clean Co(0001) surface, Al atom (in CH3Al; bonded to C, and to 3 Co of the surface) of reacted AlHMe2 (split into CH3Al (on Co), H (on Co) and CH3 (on Co)), surface coverage 1.19 nm⁻² by r²SCAN ΔSCF on r²SCAN+rVV10 geometries (remark: its lab check passed, but had no case like this; its calibration, in a metal, may not carry over; other products may be lower) -> Al 2p3/2 binding energy (referenced to the Fermi level, calibrated to one measured line) 72.50 eV
bare a-Al2O3 surface, surface Al atom (bonded to 3 O, and to C of the adsorbate; 0.1 Å below the adsorbate-free surface's top heavy atom) beside reacted InMe3 (split into C2H6In (on O) and CH3 (on Al)), surface coverage 0.90 nm⁻² by r²SCAN ΔSCF on r²SCAN+rVV10 geometries (remark: its lab check passed, but had no case like this; one small patch, and a learned potential made the glass; its calibration, in a metal, may not carry over; other products may be lower) -> binding energy Eb of the aluminum 2p3/2 level with respect to the vacuum level of the surface without adsorbates (calibrated to one measured line) 79.08 eV